First-principles data

With r²SCAN+rVV10, we obtain for the reaction O-H* + WF6 → O-WF5* + HF (first ligand exchange) on hydroxylated rutile SnO2(110) with 4.7 terminal OH and 4.7 bridging OH per nm² (surface cell area 1.29 nm²) (remark: sensitive to the slab's thickness) a zero-point correction to the activation barrier (from an intermediate) of -0.03 eV, a zero-point correction to the transition-state energy (relative to the separated reactants) of 0.01 eV and a zero-point correction to the reaction energy (from the separated reactants to the separated products) of -0.09 eV.
Calculations on an O vacancy near the interface of HfO2/SiO2 on Si(001) (0.1 Å into the amorphous SiO2 from interface 3, the second interface of SiO2 with HfO2, at a site bonded to 3 Hf) with HSE06 (remark: one site in one model; this method missed its lab check) yield a transition level above valence band of Si (+1/0) of 0.36 eV, a transition level below conduction band of Si (+1/0) of 0.77 eV, a transition level above valence band of amorphous HfO2 (+1/0) of 3.58 eV, a transition level below conduction band of amorphous HfO2 (+1/0) of 1.98 eV, a transition level above valence band of amorphous SiO2 (+1/0) of 4.22 eV and a transition level below conduction band of amorphous SiO2 (+1/0) of 3.26 eV.